DFT results

At the WC level, ordered Zr0.5Ti2.5Sn (space group I4/mmm) shows a density of states within about 0.4 eV of the Fermi level of 1.449 states/eV per atom.